| formula | case | theory | remark | result |
|---|---|---|---|---|
| silicon (100)-(2×1) with a single hydrogen on each dimer atom | etch step (*Si)2(*SiH)SiCl + HCl(g) → (*Si)(*SiH)SiCl2 + *SiH (HCl breaking the Si-Si back bond), 1.18 nm² slab cell | r²SCAN+rVV10 | not checked against measurements | adsorption energy before reaction (negative if bound) -0.19 eV |
| F-covered α-cristobalite SiO2(101), 4.9 F per nm² | ligand transfer F* + SiCl2(CH3)2 → Cl* + SiFCl(CH3)2, which hands Cl to a top Si atom (originally bonded to 3 O and 1 F), 1.63 nm² slab cell | ωB97M-V//r²SCAN+rVV10 | not checked against measurements | adsorption energy before reaction (negative if bound) -0.43 eV; reaction energy from the separated reactants to the separated products 0.05 eV; reaction energy to the adsorbed products, referenced to the separated reactants, excluding desorption -0.28 eV; desorption energy of the gaseous reaction product 0.33 eV |